With r2SCAN, we obtain for C in the Si(001) surface at a strain of +2.4% and As chemical potential Δμ = −0.38 eV a surface energy of 0.886 J/m², a clearing potential of -0.921 eV, a mean surface stress of 2.00 N/m and a distance to a phase boundary of 0.50 eV.